Calculated properties

When an O atom (bonded to 2 Ga and 1 Zn; 2.89 Å from the defect) at an O vacancy holding one H (charge +1; as H on metal; the missing O was bonded to 2 Ga and 2 Zn; nearest metals Ga at 2.2 Å, Zn at 2.4 Å, Ga at 2.4 Å, Zn at 2.6 Å and Ga at 3.5 Å) in a-GaZnO (Ga:Zn = 2:1) is calculated with r2SCAN (remark: not checked against measurements; a learned potential made the glass; without the cell's charged background, about 0.2 eV higher per unit of positive charge; with the core hole its sign may differ), the initial-state O 1s binding-energy shift (relative to its element's mean in the defect-free film) is 0.05 eV and the initial-state O 1s binding-energy shift (relative to the same atom without the defect) is 0.02 eV.